Calculated properties

## Ba2Bi2O2S3 in C2/m, (001) surface, ending in half a plane of S over Bi, from the bulk band edges
HSE results
EA: 3.2 eV